boron arsenide (F-43m, cubic), stretched along [100] with all other stress components relaxed to a constant 8 GPa hydrostatic pressure, stress and strain in excess of their hydrostatic values
functional: HSE06 on r2SCAN geometries
remark: on a coarse k-mesh that may miss the band edges
Eg at the highest stress reached with r2SCAN: 0.00 eV

magnesium oxide (Fm-3m, cubic), decohesion between adjacent (111) planes, fracture surfaces ending in O and Mg layers respectively, originally 1.21 Å apart
functional: r2SCAN meta-GGA
remark: on a k-mesh that may miss the band edges
calculated bandgap at a rigid opening displacement of 0.15 Å: 5.11 eV
calculated bandgap at a rigid opening displacement of 0.3 Å: 4.13 eV
calculated bandgap at a rigid opening displacement of 0.45 Å: 3.09 eV
calculated bandgap at a rigid opening displacement of 0.6 Å: 2.10 eV
calculated bandgap at a rigid opening displacement of 0.8 Å: 0.94 eV
calculated bandgap at a rigid opening displacement of 1.05 Å: 0.00 eV

aluminum nitride (P6_3mc, hexagonal), ordered B-for-Al substitution (1 per 8 Al sites), wurtzite, charge-neutral Al7BN8 supercell, space group P3m1, uniaxial tension along [0001], other stress components relaxed
functional: HSE06 on r2SCAN geometries
remark: the structure may change to another form before the highest stress; on a coarse k-mesh that may miss the band edges
band gap at the r2SCAN peak stress (highest occupied to lowest unoccupied level, zero if the solute adds carriers): 3.17 eV

BP (F-43m), in shear on (111) along [11-2], other stresses relaxed
functional: r2SCAN meta-GGA
remark: on a k-mesh that may miss the band edges
calculated E_gap (shear strain = 17.5%): 0.00 eV
calculated E_gap (shear strain = 21%): 0.00 eV
calculated E_gap (shear strain = 24.5%): 0.00 eV
calculated E_gap (shear strain = 28%): 0.00 eV
calculated E_gap (shear strain = 31.5%): 0.00 eV
calculated E_gap (shear strain = 35%): 0.00 eV

gallium antimonide (F-43m, cubic), [111] compression with full transverse and shear relaxation
functional: HSE06 on r2SCAN geometries
remark: past the first instability in r2SCAN; on a coarse k-mesh that may miss the band edges
Eg at the highest stress reached with r2SCAN: 0.00 eV

zinc selenide (F-43m, cubic), decohesion between adjacent (111) planes, fracture surfaces ending in Zn and Se layers respectively, originally 2.45 Å apart
functional: r2SCAN meta-GGA
remark: on a k-mesh that may miss the band edges
calculated bandgap at a rigid opening displacement of 1.4 Å: 0.00 eV
calculated bandgap at a rigid opening displacement of 1.9 Å: 0.00 eV
calculated bandgap at a rigid opening displacement of 2.6 Å: 0.00 eV
calculated bandgap at a rigid opening displacement of 3.6 Å: 0.00 eV

strontium fluoride (Fm-3m, cubic), decohesion between adjacent (110) planes, CaF2-type, interlayer spacing of 2.05 Å at the cleavage plane, mixed Sr–F termination on both faces
functional: r2SCAN meta-GGA
remark: on a k-mesh that may miss the band edges
calculated bandgap at a rigid opening displacement of 0.15 Å: 7.49 eV
calculated bandgap at a rigid opening displacement of 0.3 Å: 7.34 eV
calculated bandgap at a rigid opening displacement of 0.45 Å: 7.20 eV
calculated bandgap at a rigid opening displacement of 0.52 Å: 7.13 eV
calculated bandgap at a rigid opening displacement of 0.6 Å: 7.05 eV
calculated bandgap at a rigid opening displacement of 0.8 Å: 6.84 eV

indium arsenide (F-43m, cubic), [110] compression with full transverse and shear relaxation
functional: r2SCAN meta-GGA
remark: on a k-mesh that may miss the band edges
calculated band gap at 10% compressive strain: 0.00 eV
calculated band gap at 12% compressive strain: 0.00 eV